First-principles data

PBEsol gives Pt4NiCd [P4/mmm] an enthalpy of formation of -0.12 eV per atom.
AM05 predicts that CrNi6Ge [P4/mmm] has a net magnetization of 0.24 μB/atom.
HSE06 predicts that 9R perovskite BaSiO3 (biaxial ε_∥ = -0.75%, (0001) plane) has a calculated band gap E_g of 5.62 eV.
MACE-MPA-0 (machine-learned potential) gives BaMg5Au2 [Immm] (remark: without LO-TO splitting) a maximum zone-center phonon frequency (no LO-TO splitting) of 281 cm^-1.
SCAN gives Pb2HgSSe2 [Cmc21] (remark: doubtful: it includes the strain energy of another functional's geometry) an enthalpy of formation of -0.39 eV per atom.
LDA gives PtWSe4 [R-3m] (remark: doubtful: it includes the strain energy of another functional's geometry) an enthalpy of formation of -0.22 eV per atom.
HSE06 predicts that CoPt7 [Fm-3m] (-2% biaxial strain in the (001) plane) (remark: doubtful) has an E_strain of 11.31 meV atom⁻¹ and an avg. in-plane stress (+ = tension) of -6.567 GPa.
MS-PBEl predicts that ScMnPb [P4/nmm] has a D(E) averaged from about 0.2 eV below to about 0.2 eV above E_F of 0.718 states/eV per atom, an electron spin polarization in an energy window around E_F of -33.73 % and a largest atomic spin magnetic moment of 3.560 μ_B.
r²SCAN predicts that pyrochlore In2Si2O7 has a calculated band gap E_g of 2.65 eV.
PBEsol predicts that OsTlBr6 [R-3m] (uniaxial strain ε = -1.5% along [11-20]) has a volume per atom of 29.7 A^3/atom.
HSEsol gives Sr4CaCu [P4/mmm] a volume per atom of 42.5 A^3/atom.
LDA predicts that SnGe3Se4 [I4/mmm] (remark: doubtful: it includes the strain energy of another functional's geometry) has an enthalpy of formation of -0.30 eV per atom.